{"compound": "reaction Ru(C6H6)(tmm)* → Ru(cyclo[CCHCHCHCHCH])(tmm)* + H* on Ru(0001) precovered with 10.1 O per nm²", "system": "1.59 nm² cell, tmm: trimethylenemethane", "method": "harmonic transition-state theory on optB88-vdW//rev-vdW-DF2", "remark": "the same calculation in rev-vdW-DF2 missed its lab check on clean surfaces' barriers; any barrier to entering the layer is left out; may be too fast, as any rise to the separated fragments isn't counted", "log10 γ (reaction probability per gas-phase collision with the surface, no blocking by the layer, 300 °C)": -1.9}
{"compound": "reaction Rh(acac)(cod)* → Rh(cyclo[CCH2CH2CHCHCH2CH2CH])(acac)* + H* on Rh(211) precovered with 11.2 H per nm²", "system": "1.78 nm² cell, acac: acetylacetonate, cod: 1,5-cyclooctadiene", "method": "harmonic transition-state theory on RPBE//rev-vdW-DF2", "remark": "may be too fast, as any rise to the separated fragments isn't counted", "log10 γ (reaction probability per gas-phase collision with the surface, no blocking by the layer, 300 °C)": -18.5}
{"compound": "CH3CH2OH(ads) → CH3CHOH(ads) + H(ads) on Mo(110) at an I precoverage of 5.3 nm⁻²", "system": "lateral cell area: 1.12 nm²", "method": "harmonic transition-state theory on optB88-vdW//rev-vdW-DF2", "remark": "the same calculation in rev-vdW-DF2 missed its lab check on clean surfaces' barriers; the barrier may be too high, as the path starts above the reactants' lowest state", "log10 γ (reaction probability per gas-phase collision with the surface, no blocking by the layer, 300 °C)": -6.8}
{"compound": "the reaction Ir(C2H4)2(acac)* → Ir(C2H4)2* + acac* on Ir(211) precovered with 6.6 CH3 per nm²", "system": "1.82 nm² cell, acac: acetylacetonate", "method": "harmonic transition-state theory on r2SCAN+rVV10//rev-vdW-DF2", "remark": "the same calculation in rev-vdW-DF2 missed its lab check on clean surfaces' barriers; the barrier may be far too high, as the path may not begin at the reactant's lowest pose; any barrier to entering the layer is left out; DFT didn't follow the whole path; may be too fast, as any rise to the separated fragments isn't counted", "log10 γ (reaction probability per gas-phase collision with the surface, no blocking by the layer, 300 °C)": -4.2}